Simulation summary

With r2SCAN meta-GGA, we obtain for the AuInCr4S8 (111) surface (space group F-43m) (top layer a half layer of Cr, then Au and, on the other side, top layer a half layer of Cr, then In) an averaged surface energy E_surf of 0.87 J/m2 and an average of the principal surface stresses (mean of both faces, tension positive) of -0.6 N/m.

Calculations on V_{As}⁰ in Sr5Sn2As6 (space group Pbam) (Wyckoff site 4h, x = 0.08, y = 0.4, z = 0.5, arsenic-rich growth) with r²SCAN+rVV10 yield an unrelaxed formation energy E_f of 1.74 eV.

With r2SCAN meta-GGA, we obtain for the Y2ScN3 (10-11) surface (space group P-3m1) (top layer a half layer of Sc, then N) an E_surf of 1.7 J/m2.

With HSE06 hybrid DFT, we obtain for the (001) surface of stannite Cu2ZnSiTe4 (space group I-42m) (ending in half a plane of Cu over 2 Te, from the bulk band edges) a valence band maximum below the vacuum level of 4.8 eV.

With r2SCAN meta-GGA, we obtain for the (101) surface of MgCo2B2 (space group I4/mmm) (ending in half a plane of Mg over Co) an electron work function of 4.0 eV.

Calculations on the BaSrAg3 (021) surface (space group Cmcm) (top layer BaAg, then Ag) with r2SCAN meta-GGA yield an isotropic part of the surface stress tensor (positive for tension) of 0.1 N/m.

Calculations on the (001) surface of Ag2CuP4O12 (space group C2/c) (ending in Ag (out of AgPO2) over O, O, P, O, PO2 (out of AgPO2), CuO2 and AgPO2, from the bulk band edges) with r2SCAN meta-GGA yield an E_vac − E_CBM of 4.8 eV.

With r2SCAN meta-GGA, we obtain for the ZrCoP (100) surface (space group Pnma) (top layer P, then Co) an E_surf of 2.4 J/m2.